Simulation summary

Q: What does rev-vdW-DF2 give for an ordered monolayer of the phosphonic acid C6H7O3P (R-PO(OH)2 → RPO3* + H2, R = phenyl) on (111) face of bare nickel (2-molecule cell, 4.81 molecules/nm²) (remark: this kind of calculation missed its lab check; such changes were mostly too negative)?
A: The work function change upon coating is -1.37 eV.

Task: estimate the r2SCAN+rVV10 on rev-vdW-DF2 geometries result for an ordered monolayer of the phosphonic acid C11H25O4P (R-PO(OH)2 → RPO3H* + ½ H2, R = 11-hydroxyundecyl) on clean (110) facet of RuAl (1-molecule cell, 3.99 molecules/nm²) (remark: this kind of calculation missed its lab check; r2SCAN+rVV10's magnetism here may be an artefact; such changes were mostly too negative).
Answer: work function change upon coating -0.83 eV